First-principles data

| crystal | space group | case | theory | remark | result |
|---|---|---|---|---|---|
| Nb3WS8 | Cm | - | rVV10 | - | D(E) averaged from about 0.4 eV below to about 0.4 eV above EF 0.568 states/eV per atom |
| Zr4GaSi | I422 | neutral Si vacancy, 24-atom cell | PBEsol | - | D(E) averaged from about 0.4 eV below to about 0.4 eV above EF 0.891 states/eV per atom |
| CdBi2 | I4122 | Ga substituting for Cd (GaCd), 1 in every 8 substituted | SOGGA | - | D(E) averaged from about 0.4 eV below to about 0.4 eV above EF 0.210 states/eV per atom |
| RhPO5 | C2/c | - | HSE06 | - | D(E) averaged from about 0.4 eV below to about 0.4 eV above EF 0.162 states/eV per atom; electron spin polarization in an energy window around EF -98.02 %; largest on-site spin moment 0.801 μB |
| Sn2Cr3Se8 | C2/m | neutral Cr-site vacancy (VCr) (site 1 of 2), supercell size: 26 atoms | LDA | - | D(E) averaged from about 0.4 eV below to about 0.4 eV above EF 0.571 states/eV per atom; electron spin polarization in an energy window around EF 50.13 %; net μ_spin per cell 13.1 μB; largest on-site spin moment 2.899 μB |
| tantalum(II) oxide (TaO) | Pm-3m | Sb substituting for Ta (SbTa), 1 in every 12 substituted | WC | doubtful: the average over energy may be far from the value at the Fermi level itself, and can even change the other way | D(E) averaged from about 0.4 eV below to about 0.4 eV above EF 0.301 states/eV per atom |
| β-niobium hemicarbide | - | Sn substituting for Nb (SnNb), 1 in every 18 substituted | HSE06 | doubtful: the average over energy may be far from the value at the Fermi level itself, and can even change the other way | D(E) averaged from about 0.4 eV below to about 0.4 eV above EF 0.344 states/eV per atom |
| InAuCuBi | P3m1 | neutral In-on-Bi antisite, 36-atom cell | LDA | - | D(E) averaged from about 0.4 eV below to about 0.4 eV above EF 0.375 states/eV per atom |
| MoRh4 | C2/m | Mn substituting for Mo (MnMo), 1 in every 6 substituted | HISS | - | D(E) averaged from about 0.4 eV below to about 0.4 eV above EF 0.678 states/eV per atom; electron spin polarization in an energy window around EF 3.76 %; net μ_spin per cell 7.469 μB; largest on-site spin moment 4.339 μB |
| SrCa2Zn2 | C2/m | Na substituting for Sr, 1 in 5 | SOGGA | - | D(E) averaged from about 0.4 eV below to about 0.4 eV above EF 0.845 states/eV per atom |
| Hf3Zr6N | Cmc21 | F substituting for N, 1 in 4 | r²SCAN | - | D(E) averaged from about 0.4 eV below to about 0.4 eV above EF 0.736 states/eV per atom |
| YSc2Hf3Ir6 | Immm | - | HSE12s | - | D(E) averaged from about 0.4 eV below to about 0.4 eV above EF 0.335 states/eV per atom; energy relative to the composition-weighted average of ScHfIr2 and YHfIr2 in their I4/mmm forms 3.909 meV per atom |
| HfZrCN | I-4m2 | B substituting for C (BC), 1 in every 8 substituted | PBEsol | - | D(E) averaged from about 0.4 eV below to about 0.4 eV above EF 0.246 states/eV per atom |
| Y5RhAu4 | P4/mmm | neutral Y-on-Au antisite (8-fold site), 40-atom cell | HSE06 | - | D(E) averaged from about 0.4 eV below to about 0.4 eV above EF 0.539 states/eV per atom |
| La2ScZn3Ga4 | C222 | Sn substituting for Zn (SnZn) (4-fold site), 1 in every 9 substituted | HISS | - | D(E) averaged from about 0.4 eV below to about 0.4 eV above EF 0.283 states/eV per atom |
| MgCu6O8 | Fm-3m | neutral O-site vacancy (VO), supercell size: 30 atoms | HSE06 | - | D(E) averaged from about 0.4 eV below to about 0.4 eV above EF 0.325 states/eV per atom |